Simulation summary

Task: estimate the ωB97M-V//r²SCAN+rVV10 result for the reaction O-H* + LaCp3 → O-La(C5H5)2* + CpH (LaCp3 = tris(cyclopentadienyl)lanthanum) at a full inhibitor layer of (dimethylamino)trimethylsilane (bound by SiMe3(NMe2) + H* → SiC3H9* + C2H7N; 2.8 per nm²) on a-SiO$_2$ slab with 4.1 surface OH per nm² (1.45 nm² supercell) (remark: not checked against measurements; one patch of a glass that a learned potential made; the slab has a lower form).
Answer: reaction energy (from the separated reactants to the separated products) 0.42 eV

Q: What does transition-state theory on rev-vdW-DF2//r²SCAN+rVV10 give for the reaction Ru(EtCp)2 → C14H17Ru* + H* (by C-H scission, on the surface's metal atoms; Ru(EtCp)2 = bis(ethylcyclopentadienyl)ruthenium) at a full inhibitor layer of diethyl disulfide (bound by Et2S2 → 2 C2H5S*; 2.8 per nm²), less one molecule per cell, on bare TiN(100) (1.78 nm² cell, gas at 10 Pa) (remark: not checked against measurements; with estimated vibrations)?
A: The Arrhenius activation energy of the reaction from the adsorbed state (250 °C) is 1.98 eV, the log10 of the rate constant of the reaction from the adsorbed state in s⁻¹ (250 °C) is -5.6 and the log10 of the reaction probability per collision (250 °C) is -18.5.

Q: What does transition-state theory on rev-vdW-DF2//r²SCAN+rVV10 give for the reaction O-H* + CoCp2 → O-Co(C5H5)* + CpH (CoCp2 = bis(cyclopentadienyl)cobalt) on a-HfO$_2$ slab with 6.7 surface OH per nm² (surface cell area 1.19 nm², p = 10 Pa) (remark: this method missed its lab check on sticking probabilities; a spin crossing wasn't calculated; its electronic state is in doubt; one patch of a glass that a learned potential made)?
A: The log10 of the net rate per site in s⁻¹, ignoring competing reactions (150 °C) is -8.3, the log10 of the net rate per site in s⁻¹, ignoring competing reactions (250 °C) is -6.9, the log10 of the net rate per site in s⁻¹, ignoring competing reactions (350 °C) is -5.9 and the log10 of the net rate per site in s⁻¹, ignoring competing reactions (450 °C) is -5.1.

Task: estimate the transition-state theory on optB88-vdW//r²SCAN+rVV10 result for tris(tert-butoxy)(hydroxy)silane adsorbed on a full inhibitor layer of aniline (bound by aniline → C6H6N* + ½ H2; 2.7 per nm²) on bare W(110) (1.48 nm² cell, gas at 10 Pa) (remark: not checked against measurements; with estimated vibrations).
Answer: log10 of the equilibrium fractional coverage by the intact molecule, ignoring reactions (250 °C) -4.0

Task: estimate the rev-vdW-DF2//r²SCAN+rVV10 result for the reaction C8H10N* + H2 → PhNMe2 + H* at a full inhibitor layer of N,N-dimethylaniline (bound by PhNMe2 → C8H10N* + ½ H2; 1.9 per nm²) on pristine Ru(0001) (1.57 nm² supercell) (remark: r2SCAN+rVV10 missed its lab check on layers' densities and losses).
Answer: reaction energy (from the separated reactants to the adsorbed products) -0.67 eV, reaction energy (from the separated reactants to the separated products) 1.42 eV and desorption energy of the gaseous product 2.08 eV

Task: estimate the rev-vdW-DF2//r²SCAN+rVV10 result for tricarbonyl(trimethylenemethane)ruthenium adsorbed on a full inhibitor layer of octylphosphonic acid (bound by OctPO3H2 → PC8H18O3* + ½ H2; 5.4 per nm²) on pristine Cu(111) (1.48 nm² supercell) (remark: not checked against measurements).
Answer: molecular adsorption energy (negative if bound) -0.27 eV